Simulation summary

Calculations on an In atom (neighbours O at 2.03, 2.10, 2.13, 2.15 and 2.22 Å; nearest metal Ga at 3.09 Å; 2.47 Å from the defect) at an O vacancy (charge +1; the missing O was bonded to 1 In and 2 Ga; nearest metals Ga at 1.8 Å, Ga at 2.0 Å, In at 2.5 Å, In at 3.2 Å and Ga at 3.7 Å) in melt-quenched amorphous InGaZnO4 (quench rate 3 K/ps) with LAK on r2SCAN geometries (remark: a learned potential made the glass; this form is never the stable one in HSE06) yield a net s spin on the atom (in its PAW sphere) of -0.002 electrons, a net p spin on the atom (in its PAW sphere) of 0.000 electrons and a net d spin on the atom (in its PAW sphere) of 0.003 electrons.

With r2SCAN, we obtain for B-site Cu in c-BN a Bader charge of the Cu atom (defect charge +1) of 1.09 e, a Bader charge of the Cu atom (defect charge 0) of 1.05 e, a Bader charge of the Cu atom (defect charge -1) of 0.91 e and a Bader charge of the Cu atom (defect charge -2) of 0.64 e.

With transition-state theory on rev-vdW-DF2//r2SCAN+rVV10, we obtain for the etch step (*Ge)(*GeH)(*Si)SiH + HCl(g) → (*Ge)(*GeH)(*Si)SiCl + H2(g) (HCl replacing H) on Si0.5Ge0.5(100)-2×1 capped with one H per dimer atom (at a site where one Si atom starts bonded to H at 1.49, Si at 2.36, Ge at 2.40, Ge at 2.45 Å, 1.22 nm² cell) (remark: r2SCAN+rVV10 missed its lab check on barriers; one random arrangement of the alloy) a log10 of the rate of crossing the barrier in s⁻¹ (from the gas at 1 Torr, per free site, 25 °C) of -13.2, a log10 of the rate of crossing the barrier in s⁻¹ (from the gas at 1 Torr, per free site, 250 °C) of -6.1, a log10 of the rate of crossing the barrier in s⁻¹ (from the gas at 1 Torr, per free site, 600 °C) of -2.2 and a log10 of the rate constant of crossing the barrier in s⁻¹ (from the adsorbed state, 25 °C) of -6.3.

With LAK on r2SCAN geometries, we obtain for an O atom (bonded to 1 In and 2 Ga at 1.86 to 2.16 Å) in indium gallium oxide (amorphous, 1 In per 5 Ga) (defect-free, quenched sample 2) (remark: such values missed their lab check; a learned potential made the glass) a quadrupole coupling C_Q of ¹⁷O of 5.30 MHz.

With r2SCAN molecular dynamics, we obtain for one impact of a neutral 25 eV Ar atom on clean Si(100)-p(2×2) (buckled dimers) + 13.5 F/nm² (incident along the normal, on a line that passes 1.99 Å from F 0.9 Å above the top and 1.23 Å from F 0.2 Å below the top, slab at 0 K) (remark: not checked against measurements; one trajectory, not a mean) a kinetic energy of the reflected Ar of 2.65 eV, a share of its energy that the reflected Ar keeps of 10.6 %, an exit angle of the reflected Ar (from the normal) of 32 degrees and a scattering angle of the reflected Ar (from its incident direction) of 148 degrees.

Calculations on gaseous NO (name: nitric oxide) with binary-encounter-Bethe (BEB) theory on Hartree-Fock orbitals with an ωB97M-V threshold (remark: not checked against measurements) yield a total electron-impact ionization cross section at 70 eV of 2.58 Å², a total electron-impact ionization cross section at 100 eV of 2.72 Å², a total electron-impact ionization cross section at 200 eV of 2.41 Å², a total electron-impact ionization cross section at 500 eV of 1.54 Å² and a total electron-impact ionization cross section at 1000 eV of 0.967 Å².

Calculations on the reactant-complex minimum on the gas-phase potential energy surface for the addition MoO2F2 + CH3OH → Mo(OHCH2O)(OH)F2 (singlet) with ωB97X-D3(BJ) yield a H-C distance (bond that the reaction breaks) of 1.10 Å, a H-C Mayer bond order (bond that the reaction breaks) of 0.97, a H-O distance (bond that the reaction forms) of 2.77 Å, a H-O Mayer bond order (bond that the reaction forms) of 0.00, a C-O distance (bond that the reaction forms) of 3.05 Å and a C-O Mayer bond order (bond that the reaction forms) of 0.00.

With CCSD(T)//ωB97X-D3(BJ), we obtain for the reaction H2Se(g) + e⁻ → SeH(g) + H⁻(g) (remark: not checked against measurements) a thermochemical threshold energy at 0 K of 2.57 eV.